5-atom Rh cluster on TiN(111) capped by 1 ML O occupying the N sites of the following layer, lowest flat-lying form
functional: r²SCAN+rVV10
remark: an idealized termination
min. d(Rh–Rh), intracluster: 2.37 Å
shortest bond length to surface O: 2.04 Å
sum of the Bader charges of the cluster atoms: 1.39 e
Hirshfeld-partitioned net spin moment on the supported cluster: 6.4 μ_B
cluster–support adhesion energy, E_adh (gas-phase cluster fixed in the adsorbed geometry as reference, positive for binding): 4.16 eV

3-atom Rh nucleus on low-cristobalite SiO2(101) covered with 4.9 Si-CH3 moieties per nm², lowest flat-lying form
functional: r²SCAN+rVV10
min. d(Rh–Rh), intracluster: 2.39 Å
shortest bond length to surface H: 1.87 Å
sum of the Bader charges of the cluster atoms: 0.06 e
Hirshfeld-partitioned net spin moment on the supported cluster: 2.8 μ_B
cluster–support adhesion energy, E_adh (gas-phase cluster fixed in the adsorbed geometry as reference, positive for binding): 0.91 eV